First-principles data

We ran r²SCAN+rVV10//rev-vdW-DF2 on the reaction Mo(N(CH3)2)4* → Mo(N(CH3)2)3* + N(CH3)2* on Si-terminated Mo5Si3(110) (remark: the same calculation in rev-vdW-DF2 missed its lab check; the barrier may be far too high, as the top wasn't joined to the reactant; no saddle, as the path falls straight to the products) and found that its energy of the proposed path's top above the adsorbed reactant is 0.05 eV and its energy of the proposed path's top relative to the gas-phase reactant is -2.67 eV.